Calculated properties

| Compound | System | Method | Remark | Quadrupole coupling C_Q of ⁶⁷Zn [MHz] | Field-gradient asymmetry η |
|---|---|---|---|---|---|
| In-Ga-Zn oxide (amorphous, 4:2:3 metal atomic ratio) | Zn atom (bonded to 4 O; 3.51 Å from the defect) at an O vacancy (charge +2; the missing O was bonded to 2 In and 2 Ga; nearest metals Ga at 2.3 Å, In at 2.3 Å, Ga at 2.6 Å, In at 2.6 Å and In at 3.4 Å) | r2SCAN | such values missed their lab check; a learned potential made the glass | -20.9 | 0.45 |